{"formula": "Cu2BeSnSe4", "sg": "I-4", "case": "(211) surface", "xc": "r²SCAN", "remark": "may be polar", "surface energy per unit area [J/m2]": 0.5}
{"formula": "RhPbBi", "sg": "Fmmm", "case": "(100)-oriented surface", "xc": "r²SCAN", "surface energy per unit area [J/m2]": 0.3}
{"formula": "double perovskite Mn₂FeSbO₆", "xc": "r²SCAN+U", "mean atomic volume [Å³ per atom]": 11}
{"formula": "Bi2GaTiVO9", "sg": "Cm", "xc": "r²SCAN+rVV10", "ΔE_f [eV per atom]": -2.2}
{"formula": "CdGaON", "sg": "Pca2₁", "xc": "DD-r²SCANH with spin-orbit coupling", "theoretical E_gap [eV]": 2.0}
{"formula": "La2Sn", "sg": "I4/mmm", "xc": "r²SCAN+rVV10", "largest atom-resolved magnetic moment [Bohr magnetons]": 0.11, "saturation magnetisation μ_0M_s [T]": 0.00, "magnitude of the spin polarization at the Fermi level [%]": 0.00, "ferromagnetic stabilization energy relative to the lowest competing magnetic order [meV per magnetic atom]": -10}
{"formula": "Cu₇Al₂O₁₀", "sg": "P1̄", "xc": "r²SCAN+U+rVV10", "shear modulus [GPa]": 39, "Young's modulus (Y) [GPa]": 106}
{"formula": "G-phase Zr₆Pd₁₆Si₇", "case": "(210)-oriented surface", "xc": "r²SCAN", "surface energy per unit area [J/m2]": 1.9}
{"formula": "Mg₄ZnO₅", "sg": "I4/m", "xc": "HSE06", "theoretical direct band gap [eV]": 5.76}
{"formula": "CuHgZnAlTe₄", "sg": "I4̄", "xc": "r²SCAN+rVV10", "mean atomic volume [Å³ per atom]": 29}
{"formula": "Lu₂S₃", "sg": "R3̄m", "xc": "HSE06", "theoretical direct band gap [eV]": 3.60, "theoretical band gap including spin-orbit coupling [eV]": 2.98, "experimental value": "Lu2S3 (corundum, R-3c): band gap 3.18 eV"}
{"formula": "Sc₄Zr₅C₆N₂HF", "sg": "R3m", "xc": "r²SCAN", "Wulff-averaged surface energy [J/m2]": 0.64, "largest {hkl} Wulff area fraction [%]": 70, "particle flatness (Wulff model)": 5.79, "particle elongation (Gibbs–Wulff construction)": 1, "particle sphericity from the Wulff construction": 0.54, "E_f of a 5 nm nanoparticle [eV per atom]": -1.301}
{"formula": "TiMoAl₂Si₂", "sg": "C2", "xc": "r²SCAN", "shear modulus [GPa]": 99, "Young's modulus (Y) [GPa]": 246}
{"formula": "Mg₂As₂O₇", "sg": "C2", "case": "(001)-oriented surface", "xc": "r²SCAN", "surface energy per unit area [J/m2]": 1.0}
{"formula": "FeIr(BO₃)₂", "sg": "R3̄", "xc": "r²SCAN+U", "net magnetic moment μ [Bohr magnetons per atom]": 0.0}
{"formula": "Ti₂Co₂GeTe", "sg": "P4̄m2", "case": "(101)-oriented surface, spin polarization neglected", "xc": "r²SCAN", "remark": "may be polar", "surface energy per unit area [J/m2]": 1.8}